When hexagonal Bi₅InTa₃ (space group #191) is calculated with r2SCAN+rVV10 (remark: doubtful), the density of states within about 0.2 eV of the Fermi level is 0.507 states/eV per atom. We ran vdW-DF3-opt2 on monoclinic Se₄TiZr (space group #10) and found that its computed band gap is 0.00 eV. When ScOI (space group C2/m) is calculated with HSE06+D3, the volume is 22.7 Å³/atom. We ran PET-OMat-S (machine-learned potential) on orthorhombic AgNiSn₈ (space group #21) and found that its bulk modulus is 45 GPa. When tetragonal Al₅TaTi₄ (space group #123) (-1.6% biaxial strain in the (001) plane) is calculated with r2SCAN, the lattice constant a is 2.767 Å, the lattice constant c is 20.74 Å, the density is 5.304 g/cm³, the mean distance to the nearest neighbour is 2.767 Å, the shortest distance from Ta to its first shell of neighbours is 2.767 Å and the longest distance from Ta to its first shell of neighbours is 2.884 Å. When trigonal Al₂Co₂NiRu (space group #156) (at 7.5 GPa) is calculated with HSE06, the volume is 11.8 Å³/atom. We ran PBEsol on orthorhombic Co₂NbRu₂Zr (space group #44) and found that its density of states within about 0.2 eV of the Fermi level is 1.151 states/eV per atom. When Pt2Sn5 (space group R-3m) is calculated with HSE06, the density of states within about 0.2 eV of the Fermi level is 0.319 states/eV per atom, the shear modulus (Hill average) is 33.43 GPa, the Young's modulus (Hill average) is 89.11 GPa, the elastic constant C11 is 136.0 GPa, the elastic constant C12 is 68.74 GPa and the elastic constant C13 is 64.37 GPa. When monoclinic Cl₄Ge₂H₂ (space group #14) is calculated with PET-MAD-S 1.6 (machine-learned potential) (remark: doubtful: it includes the strain energy of another functional's geometry), the formation energy is -0.65 eV/atom. When monoclinic Sb₃ScSe₄Te₂ (space group #8) is calculated with rev-vdW-DF2 (remark: doubtful), the hole mass (harmonic mean over directions) is 0.342 m_e. We ran PBEsol on orthorhombic MnPd₅ (space group #38) (+1.5% uniaxial strain along [100]) and found that its computed band gap is 0.00 eV. We ran PBEsol on trigonal Cu₂Se₆Te (space group #162) (on the lattice of Pd2TeSe6) and found that its shear modulus (Hill average) is 21.20 GPa, its Young's modulus (Hill average) is 57.34 GPa, its elastic constant C11 is 95.74 GPa, its elastic constant C12 is 45.13 GPa, its elastic constant C13 is 52.90 GPa and its elastic constant C33 is 89.58 GPa. We ran PBEsol on orthorhombic FeLi₄P₂ (space group #71) and found that its density is 1.680 g/cm³, its mean distance to the nearest neighbour is 2.342 Å, its lattice constant a is 3.994 Å, its lattice constant b is 6.561 Å, its lattice constant c is 10.98 Å and its mean distance from the P site to its first shell of neighbours is 2.148 Å. We ran PBEsol on tetragonal Br₂Cl₄CsIrRb (space group #119) and found that its transverse speed of sound in a polycrystal is 1.178 km/s and its elastic Debye temperature is 127.3 K. When tetragonal CuPt₆Zr (space group #123) is calculated with EAM (force field), the lowest optical phonon at the zone centre (negative if imaginary) is 64.54 cm⁻¹. We ran r2SCAN on cubic Cs₂I₆LiY (space group #225) (+2% uniaxial strain along [110]) and found that its energy relative to the unstrained cell is 0.994 meV/atom and its uniaxial stress, positive in tension is 0.379 GPa.